First-principles data

YTiNb (No. 11)
functional: r2SCAN
ρ_calc: 5.59 g/cm³
ΔE vs. competing phases: 66 meV atom⁻¹
E_coh: 5.01 eV/atom
DOS at E_F: 1.08 per eV per atom

RhZn3As3 (No. 148)
functional: r2SCAN+rVV10
volume: 18.2 Å³/atom

W4CrFePtCu (No. 11)
functional: r2SCAN
volume: 14.7 Å³/atom

SrLa2CuO5 (No. 62)
functional: r2SCAN
heat of formation: -2.83 eV/atom